[GGA-PBE] ZrNb3Si2C6 (P3m1), point defect N_C (site 3 of 6), 1 in 18 (remark: doubtful: the average over energy may be far from the value at the Fermi level itself, and can even change the other way): D(E) averaged from about 0.4 eV below to about 0.4 eV above E_F = 0.315 states/eV per atom
[r²SCAN] AuCu(11-20) surface (P-6m2), 8.6 Å film: work function φ = 4.82 eV
[SevenNet-0 (machine-learned potential)] fergusonite yttrium orthoniobate (C2/c): polycrystalline shear modulus in the Voigt-Reuss-Hill approximation = 50.82 GPa, Hill Young's modulus E_H = 134.9 GPa, ν_VRH = 0.328, v_L (polycrystal) = 6.104 km/s, aggregate shear-wave velocity V_S = 3.091 km/s, Debye temperature (elastic) = 441.1 K
[PET-MAD-S 1.6 (machine-learned potential)] LaPdRuSn2 (I-4m2) (remark: without LO-TO splitting): top zone-centre optical mode = 211 cm⁻¹